Computed values

an unsupported 5-cation-layer Hf0.5Zr0.5O2 (101) slab cleaved from the tetragonal P42/nmc phase (Miller indices referred to a 3.6 × 3.6 × 5.2 Å cell, alternating Hf and Zr planes, 1 HCl adsorbed per 45 Å² cell on each surface) was studied in one-shot HSE06 on r2SCAN+rVV10 orbitals and geometries (remark: not checked against measurements; sensitive to the arrangement of H; the k-mesh can miss a band edge), where its ionisation energy (mean of both faces) equals 8.32 eV, its electron affinity (mean of both faces) equals 2.75 eV and its calculated band gap (counting any surface states) equals 5.57 eV.